Computed values

According to PBE0-D3(BJ)/SMD//B3LYP-D4, the aqueous oxidation of the In-As bond of In(OH)2(H2O)-AsH2 (a cluster model of InAs) by Cl2 (3 further explicit waters, etchant at 1 mol/L, multistep oxidation) (remark: this method missed its lab check; the change with temperature is unreliable; another path, with a much lower barrier, may be taken instead; rough, as its top isn't a saddle; the metal has fewer neighbors than in many solids, so may react far more easily than its film; the metal may hold too few waters; ωB97M-V's barriers on metals are below measured ones) has a common logarithm of the transition-state theory (TST) rate per bond per second in 1 molar etchant at 80 °C of 11.6.